First-principles data

compound  symmetry  method  remark  excess enthalpy over a mechanical mixture of P-31m CaRu2O6 and P-31m CaRu2S6 [meV atom⁻¹]
CaRu2S2O4  C2  DFT-LDA  doubtful: it includes the strain energy of another functional's geometry  105.0